DFT results

| crystal | symmetry | case | method | single-axis instantaneous local moment (frontier-band DMFT) [μB] |
|---|---|---|---|---|
| Bi25 O40 Ru1 | R3 | bands: r2scan, kelvin: 600 | r²SCAN+DMFT on the frontier bands at 600 K | 3 |